Simulation summary

* orthorhombic CeOs2B2 (space group Fddd, #70), compare: elements: LDA volume in the local-density approximation 14.33 Å^3/atom, energy of formation ΔEf (DFT-LDA) -0.397 eV/atom, LDA max. site moment 0.00 μB